DFT results

the reaction Rh(EtCp)(cod)* → Rh(cyclo[CH2CH2CHCHCH2CHCHCH])(EtCp)* + H* on Rh(111) precovered with 7.6 O per nm² (1.57 nm² cell, cod: 1,5-cyclooctadiene) was studied in harmonic transition-state theory on rev-vdW-DF2 (remark: this method missed its lab check on clean surfaces' barriers; includes a transfer of charge that depends on the cell, and is probably overstated; the layer has a lower arrangement that the search missed; the layer rearranges into a higher form than its reference, and a lower one may exist; the search may have missed a lower arrangement of the layer; may be too fast, as any rise to the separated fragments isn't counted), where its base-10 logarithm of the forward reaction rate constant in s⁻¹ at 200 °C equals 4.6, its base-10 logarithm of the forward reaction rate constant in s⁻¹ at 300 °C equals 5.9 and its base-10 logarithm of the forward reaction rate constant in s⁻¹ at 400 °C equals 6.9.

RuO₄(ads) → RuO₃(ads) + O(ads) on Ru(101̄5) at a H precoverage of 14.8 nm⁻² (supercell area of 1.35 nm²) was studied in harmonic transition-state theory on rev-vdW-DF2 (remark: this method missed its lab check on clean surfaces' barriers; the layer rearranges into a higher form than its reference, and a lower one may exist; the layer has a lower arrangement that the search missed; may be too fast, as any rise to the separated fragments isn't counted; further bonds break past the saddle), where its base-10 logarithm of the forward reaction rate constant in s⁻¹ at 200 °C equals 9.2, its base-10 logarithm of the forward reaction rate constant in s⁻¹ at 300 °C equals 9.8 and its base-10 logarithm of the forward reaction rate constant in s⁻¹ at 400 °C equals 10.2.